formula & space group & system & theory & remark & ¹⁷⁷Hf principal hyperfine coupling constant (smallest in magnitude) [MHz] & intermediate-magnitude principal value of the ¹⁷⁷Hf hyperfine tensor [MHz] & largest-magnitude principal value of the ¹⁷⁷Hf hyperfine tensor [MHz] \\
\hline
monoclinic HfO2 & - & Tc at the Hf position, charge -1, spin 1, about C1 symmetry, nucleus: Hf with 7 O at 2.04 to 2.24 Å, 3.15 Å from the atom with the most spin & hybrid DFT (HSE06) & hardly checked against measurements for such a metal; the isotropic part lacks core polarization & 9.21 & 9.74 & 10.3 \\
hafnon (HfSiO4) & - & defect pair of Al at the Si position and H at an interstitial site, charge -1, spin 1/2, about C1 symmetry, nucleus: Hf with 8 O at 2.11 to 2.27 Å, 4.17 Å from the atom with the most spin & hybrid DFT (HSE06) & this charge is never the stable one; the isotropic part lacks core polarization & 10.7 & 10.7 & 13.3 \\
C-type Y2O3 & - & defect pair of Hf at the Y position and Hf at the Y position, charge -1, spin 1/2, on the Y site with 6 O at a mean 2.28 Å and the Y site with 6 O at a mean 2.28 Å, about C1 symmetry, nucleus: Hf with 6 O at 2.01 to 2.20 Å, part of the defect, 3.45 Å from the atom with the most spin & hybrid DFT (HSE06) & hardly checked against measurements for such a metal; the isotropic part lacks core polarization & 2.78 & 2.90 & 3.25 \\
ordered Hf0.5Zr0.5O2 & Pc & defect pair of N at the O position and Si at the Hf position, polar orthorhombic phase, Hf and Zr in alternate (001) planes, charge 0, spin 1/2, on the O site with 2 Hf and 1 Zr at a mean 2.11 Å, about C1 symmetry, nucleus: Hf with 6 O at 2.10 to 2.22 Å and 1 N at 2.25 Å, 2.25 Å from the atom with the most spin & hybrid DFT (HSE06) & this charge is never the stable one; the isotropic part lacks core polarization & -19.9 & -20.7 & -22.4 \\
alpha-quartz SiO2 & P3221 & defect pair of Hf at the Si position and Sn at the Si position, charge -1, spin 1/2, about C1 symmetry, nucleus: Hf with 4 O at 1.87 to 1.94 Å, part of the defect, 3.49 Å from the atom with the most spin & hybrid DFT (HSE06) & a lower, rearranged state exists; the isotropic part lacks core polarization & 6.82 & 6.93 & 7.55 \\